First-principles data

When CH<sub>3</sub>NHCH<sub>2</sub> adsorbate on CoSi<sub>2</sub>(111), Si-terminated is calculated with rev-vdW-DF2, the net Bader charge on the adsorbate is -0.37 e, the work function change on adsorption (one adsorbate per 1.12 nm²) is -1.00 eV and the highest harmonic wavenumber of the adsorbate is 3277 cm-1.

When the gas-phase ion-pair formation e⁻ + MoF5(NHtBu) → MoF5⁻ + NHtBu⁺ (rearranged) + e⁻ is calculated with PBE0-D3(BJ)//ωB97X-D3(BJ) (remark: not checked against measurements), the thermochemical threshold energy at 0 K is 3.87 eV.

When the reaction O-H* + Hf(NMe2)4 → O-Hf(NMe2)3* + HNMe2 (Hf(NMe2)4 = tetrakis(dimethylamido)hafnium) at a full inhibitor layer of methanesulfonic acid (bound by MeSO3H + OH* → CH3SO3* + H2O; 4.2 per nm²), less one molecule per cell, on amorphous HfO<sub>2</sub> film surface with an areal OH density of 6.7/nm² (in-plane cell area 1.19 nm²) is calculated with rev-vdW-DF2//r²SCAN+rVV10 (remark: not checked against measurements; one patch of a glass that a learned potential made; the reference layer relaxed to a lower form), the reaction energy (from the separated reactants to the adsorbed products) is -0.31 eV.

We ran DFT-HSE06 on Li/Sc co-substituted wurtzite ZnO with cation-site fractions of 4.17% Li and 4.17% Sc (unstressed, disorder represented by a single Zn<sub>44</sub>Li<sub>2</sub>Sc<sub>2</sub>O<sub>48</sub> quasirandom cell) (remark: not checked against measurements) and found that its static permittivity perpendicular to c (at fixed strain) is 8.16 and its static permittivity along c (at fixed strain) is 9.31.

When atomic phosphorus adsorbed as a layer on Al-terminated θ-CuAl<sub>2</sub>(001) (slab cell with a surface area of 1.46 nm²) is calculated with optB88-vdW//rev-vdW-DF2 (remark: not checked against measurements; the surface itself rearranges; at best metastable in rev-vdW-DF2; may be far too high, as forms that rebuild the surface were set aside), the mean formation energy per adsorbate (14.4 per nm², against PH3(g) and H2(g)) is -0.39 eV.

When the reaction SiCl2(g) + Cl* → SiCl3* (insertion in a surface bond) at a surface Si atom on strained Si(001)-2x1:Cl (−3.0% in-plane, negative for compression) (in-plane supercell area 2.22 nm²) is calculated with transition-state theory on ωB97M-V//r²SCAN+rVV10 with a CCSD(T) cluster correction (remark: not checked against measurements), the log10 of the rate of crossing the barrier in s⁻¹ (from the gas at 1 Torr, per free site, 400 °C) is -2.2, the log10 of the rate of crossing the barrier in s⁻¹ (from the gas at 1 Torr, per free site, 600 °C) is -1.4, the log10 of the rate of crossing the barrier in s⁻¹ (from the gas at 1 Torr, per free site, 800 °C) is -0.8, the log10 of the rate of crossing the barrier in s⁻¹ (from the gas at 1 Torr, per free site, 1000 °C) is -0.4, the log10 of the rate constant of crossing the barrier in s⁻¹ (from the adsorbed state, 400 °C) is 6.6 and the log10 of the rate constant of crossing the barrier in s⁻¹ (from the adsorbed state, 600 °C) is 7.7.

We ran HSE06 on r²SCAN geometries on an O atom (bonded to 3 Ga at 1.85 to 2.08 Å) in amorphous Ga2O3 (defect-free, quenched sample 1) (remark: such values missed their lab check; a learned potential made the glass) and found that its quadrupole coupling C_Q of ¹⁷O is 4.46 MHz.

When gaseous InCl2(Me-amd) (name: dichloro(N,N'-dimethylacetamidinato)indium) is calculated with ωB97X-D3(BJ), the zero-point energy is 3.662 eV.

When an O atom (bonded to 1 In and 2 Ga; 1.71 Å from the defect) at interstitial H (charge -1; as a hydroxyl; nearest metals Ga at 2.3 Å, Ga at 2.5 Å, In at 2.7 Å, In at 2.9 Å and Ga at 2.9 Å) in amorphous InGaZnO4 (cooled at 3 K/ps) is calculated with LAK on r²SCAN geometries (remark: such values missed their lab check; a learned potential made the glass; it may ionize in a larger cell; metals trap two of the electrons, and in HSE06 such forms are almost never as stable as charge +1; includes a lasting rearrangement of the glass), the quadrupole coupling C_Q of ¹⁷O is 4.69 MHz.

We ran TASK on r²SCAN geometries on Si<sub>3</sub>Ge:Bi (P-4m2, [Bi] = 2.5×10²⁰ cm⁻³, 0.694% of Si sites) (ordered alloy, periodic array of neutral dopants, site beside 2 Si and 2 Ge, at the undoped r2SCAN lattice, site symmetry mm2, no spin-orbit coupling) (remark: the same calculation in HSE06 missed its lab check; another form is close in energy, and other methods may prefer it) and found that its optical effective mass (undoped host with as many electrons in rigid bands) is 0.448 m_e and its unscreened plasma energy (undoped host with as many electrons in rigid bands) is 0.880 eV.

We ran DFT-PBEsol on the band of the antisymmetric deformation of CH3 bonded to Si (6 modes per cell) at the reacting site after the step O-H* + SiMe3Cl → O-SiMe3* + HCl on amorphous SiO<sub>2</sub> surface model (OH coverage = 4.1 nm⁻²) (1.5 nm² per periodic cell) (remark: not checked against measurements; one small patch, and a learned potential made the glass; the product may have lower forms) and found that its infrared intensity (per cell, field normal to the surface) is 8.7 km/mol.

When the O-site F dopant in amorphous InGaZnO (In/Ga/Zn = 2/1/1) (O site, original bond lengths 1.87 Å (Ga), 2.05 Å (In), 2.14 Å (In)) is calculated with HSE06 (relaxed in HSE06) (remark: a learned potential made the glass; not checked against measurements; one site in one model; includes a lasting rearrangement of the glass), the transition level below conduction band (+1/-1) is -0.40 eV.

When the Cs–Os pair (neutral atoms, isolated) (lowest-lying state found, taken as positive with the positive pole at Os) is calculated with scalar-relativistic r²SCAN, the dipole moment (1.5 Å apart) is -0.49 D, the dipole moment (1.6 Å apart) is -0.13 D, the dipole moment (1.8 Å apart) is -1.05 D, the dipole moment (2 Å apart) is -2.42 D, the dipole moment (2.2 Å apart) is -5.45 D and the dipole moment (2.4 Å apart) is -6.33 D.

When Chevrel phase Mo<sub>6</sub>CdSe<sub>8</sub> (r2SCAN-relaxed structure) is calculated with PBEsol + Boltzmann transport with a constant mean free path (remark: not checked against measurements), the transverse orbital magnetoresistance Δρ/ρ (averaged over three axes, with field times mean free path at 100 T nm) is 1.9 %, the transverse orbital magnetoresistance Δρ/ρ (averaged over three axes, with field times mean free path at 1000 T nm) is 51 %, the longitudinal orbital magnetoresistance Δρ/ρ (averaged over three axes, with field times mean free path at 100 T nm) is 1.2 % and the longitudinal orbital magnetoresistance Δρ/ρ (averaged over three axes, with field times mean free path at 1000 T nm) is 30 %.

We ran transition-state theory on HSE06-D3(BJ)//r²SCAN+rVV10 on the reaction N-H* + LaCp3 → N-La(C5H5)2* + CpH (LaCp3 = tris(cyclopentadienyl)lanthanum) on NH<sub>2</sub>/NH-terminated amorphous Si<sub>3</sub>N<sub>4</sub> (4.3 NH<sub>2</sub>/nm², 4.3 NH/nm²) (10 Pa gas pressure, 1.16 nm² cell) (remark: not checked against measurements; its edge-sharing tetrahedra may be unusually reactive; one patch of a glass that a learned potential made; the slab has a lower form) and found that its Arrhenius activation energy of desorption of the gaseous product (250 °C) is 0.43 eV and its log10 of the rate constant of desorption of the gaseous product in s⁻¹ (250 °C) is 12.3.

We ran DFT-r2SCAN on H at the Σ13 (320)[001] STGB in fcc Cu (substituted for the most compressed Cu atom, one solute atom per 0.69 nm² of grain boundary) (remark: this method missed its lab check; the solute relaxes over 1 Å off that site) and found that its segregation energy from an interstitial site in bulk Cu (negative if bound) is -0.05 eV.

We ran B2GP-PLYP-D3(BJ)//ωB97X-D3(BJ) on the gas-phase dissociative electron attachment e⁻ + AlH(OiPr) → AlH + OiPr⁻ (remark: not checked against measurements) and found that its thermochemical threshold energy at 0 K is 1.81 eV.

We ran DFT-r2SCAN on an O vacancy with added S near the interface of amorphous HfO2 on amorphous InGaZn4O7 (0.6 Å into the amorphous InGaZn4O7 from interface 1) (remark: one site in one model; a nearby site is lower; a lower state of another sort isn't counted; includes a wider rearrangement of the stack; a lower structure may be missing; not checked against measurements) and found that its passivation reaction energy (negative if exothermic) exchanging atoms with orthorhombic S8 (Fermi level at mid-gap of amorphous InGaZn4O7) is -0.18 eV and its passivation reaction energy (negative if exothermic) from H2S, releasing H2 (Fermi level at mid-gap of amorphous InGaZn4O7) is 0.10 eV.

When ion-pair production in the gas phase (e + IrO<sub>2</sub>I → IrOI⁺ + O⁻ + e) is calculated with CCSD(T)//ωB97X-D3(BJ) (remark: not checked against measurements; some of this molecule's thresholds have a large triples correction; a ground state's spin is unsure), the thermochemical threshold energy at 0 K is 13.24 eV.

We ran rev-vdW-DF2 on CH3C(O)CHCCH adsorbed on Sc/Si-terminated ScSi(010) (axes c < a < b) (remark: this method missed its lab check; the program warned about an electronic state) and found that its formation energy (against CH4(g), H2O(g) and H2(g)) is 3.93 eV.

When an excess Cu atom in non-crystalline AlN (in charge state +1, mean value across supercells) is calculated with DD-PBE0 on r²SCAN geometries (remark: not checked against measurements; a learned potential made the glass; a lower path may be missing), the barrier to migrate 10 Å from its lowest site is 2.51 eV.

We ran scalar-relativistic CCSD(T) on the Hf–Au pair (neutral atoms, isolated) (lowest state found, E(AB) − E(A) − E(B)) (remark: not checked against measurements; lacks spin-orbit coupling, which matters here; less sure, as one determinant describes the pair poorly) and found that its interaction energy (1.5 Å apart) is 28.83 eV.

We ran ωB97M-V//ωB97X-D3(BJ) on the gas-phase dissociative electron attachment e⁻ + BMe2(OMe) → BMe(OMe)⁻ + CH3 (remark: not checked against measurements) and found that its thermochemical threshold energy at 0 K is 4.24 eV.

We ran r²SCAN+rVV10 on one Ar atom on free-standing monolayer h-BN with a single B vacancy (at the transition state for passing through) and found that its largest displacement of an atom of the sheet is 1.25 Å, its deformation energy of the sheet is 2.20 eV, its net spin moment is 1 μB, its size of the largest atomic moment that opposes the main one (in its PAW sphere) is 0.59 μB and its size of the largest atomic moment (in its PAW sphere) is 0.62 μB.

When ReNbSi (space group Ima2) (r2SCAN-relaxed structure, c < a < b) is calculated with r²SCAN + SOC + Boltzmann transport with a constant mean free path (remark: the same calculation in r2SCAN missed its lab check; the mean Hall coefficient's sign depends on the scattering that is assumed), the ordinary weak-field Hall coefficient at 295 K (negative if electron-like) (field along a) is 11.5 ×10⁻¹⁰ m³/C, the ordinary weak-field Hall coefficient at 295 K (negative if electron-like) (field along b) is -4.60 ×10⁻¹⁰ m³/C, the ordinary weak-field Hall coefficient at 295 K (negative if electron-like) (field along c) is 1.74 ×10⁻¹⁰ m³/C and the ordinary weak-field Hall coefficient at 295 K (negative if electron-like) (averaged over directions) is 2.89 ×10⁻¹⁰ m³/C.

When a 4-layer stack of H-MoTe2 in AbA BcB AbA BcB stacking (bottom-up stacking notation, uppercase anions) is calculated with DFT (LDA) (remark: not checked against measurements), the mean electrostatic potential at layer 2's atoms minus layer 1's (from the bottom) is -48.7 mV, the mean electrostatic potential at layer 3's atoms minus layer 2's (from the bottom) is 58.7 mV and the mean electrostatic potential at layer 4's atoms minus layer 3's (from the bottom) is -75.4 mV.

We ran r²SCAN+rVV10 on rescaled rev-vdW-DF2 geometries on substitutional O at the Si site 0.3 Å below the Ni/Si-terminated NiSi(111) surface (axis convention b < a < c, O relaxes away from the substitutional site) (remark: the same calculation in rev-vdW-DF2 missed its lab check on pure metals; reference state: a whole plane shifted sideways, so it may depend on the slab's size) and found that its segregation energy (from the like site 4.9 Å deep, negative if this site is favored) is -2.76 eV.

When sphalerite-type GaN with Li and Nb occupying 8.33% and 8.33% of the cation sublattice, respectively (unstressed, disorder represented by a single Ga<sub>40</sub>Li<sub>4</sub>Nb<sub>4</sub>N<sub>48</sub> quasirandom cell) is calculated with HSE06 on r²SCAN+rVV10 geometries (remark: not checked against measurements), the highest filled level relative to the wurtzite phase's (aligned at the anions) is 0.44 eV and the lowest empty level relative to the wurtzite phase's (aligned at the anions) is 0.37 eV.

We ran r²SCAN + SOC + Boltzmann transport with a constant mean free path on IrTe2 (space group C2) (r2SCAN structure, axes b < a < c) (remark: not checked against measurements; without dispersion, so weakly bound layers or chains may lie too far apart) and found that its transverse orbital magnetoresistance Δρ/ρ (averaged over three axes, with field times mean free path at 100 T nm) is 4.1 %, its transverse orbital magnetoresistance Δρ/ρ (averaged over three axes, with field times mean free path at 1000 T nm) is 150 %, its longitudinal orbital magnetoresistance Δρ/ρ (averaged over three axes, with field times mean free path at 100 T nm) is 2.4 % and its longitudinal orbital magnetoresistance Δρ/ρ (averaged over three axes, with field times mean free path at 1000 T nm) is 44 %.

We ran DFT-HSE06 on interstitial Na in CuAu-ordered GaAlAs2 (space group P-4m2) (an ordered alloy, with the pure elements as reservoirs) (remark: a lower state may be missing; not checked against measurements) and found that its formation energy with Fermi level in mid gap is 0.87 eV, its most stable charge with Fermi level in mid gap is 1 e and its formation energy with Fermi level at valence band top (charge +1) is -0.05 eV.

When the reaction Co(NMe3)2* + 2 Cl* → Co vacancy + CoCl2(NMe3)2(g) at a top Co atom (originally bonded to 5 Cl) on CoCl<sub>2</sub>(10-14) surface (1.49 nm² slab cell) is calculated with rev-vdW-DF2//r²SCAN+rVV10 (remark: not checked against measurements), the desorption energy of the etch product is 1.17 eV.

We ran DFT-HSE06 on missing O atom with N added, near the boundary of amorphous HfO<sub>2</sub> on amorphous In<sub>3</sub>GaZn<sub>2</sub>O<sub>8</sub> (distance from interface 1 into the amorphous In<sub>3</sub>GaZn<sub>2</sub>O<sub>8</sub>: 2.9 Å) (remark: one site in one model; its depth differs with its charge) and found that its net spin moment (charge state +4) is 1 μB, its length of the N atom's shortest bond, to O (charge state +4) is 1.32 Å, its intrinsic atomic orbital (IAO) charge of the N atom (charge state +4) is 0.11 e and its largest Hirshfeld spin of one atom, on N (charge state +4) is 0.60 μB.